freestanding HfO2 membrane with (-111) faces and 5 cation layers, derived from the monoclinic P21/c polymorph, 1 O replaced by 2 F apiece on each surface per 44 Å² cell by one-shot HSE06 on r²SCAN+rVV10 orbitals and geometries (remark: this method missed its lab check; the k-mesh can miss a band edge) -> IE from the bulk valence band edge (two-face mean) 8.14 eV
vacuum-separated ZrO2 (101) slab containing 5 cation planes and constructed from the tetragonal structure (space group P42/nmc), (a, b, c) = (3.6, 3.6, 5.2) Å for indexing, 2:1 F-for-O exchange on both faces, 1 O replaced per face per 45 Å² cell by one-shot HSE06 on r²SCAN+rVV10 orbitals and geometries (remark: not checked against measurements; the k-mesh can miss a band edge) -> mean ionization potential (IP) of the top and bottom surfaces 8.93 eV, electron affinity E_vac − E_C (avg. of both sides) 3.14 eV, theoretical band gap (counting any surface states) 5.8 eV
a free-standing (101) film of 5 cation layers cut from tetragonal (P42/nmc) Hf0.5Zr0.5O2, indexed on a 3.6 × 3.6 × 5.2 Å cell, Hf and Zr in alternate planes, in-plane lattice relaxed, with areas as cut, bare by r²SCAN+rVV10 (remark: the same calculation in HSE06 missed its lab check; the k-mesh can miss a band edge) -> IE from the bulk valence band edge (higher-E_vac face) 7.84 eV, bulk-based ionization potential (IP) of the surface with lower E_vac 7.71 eV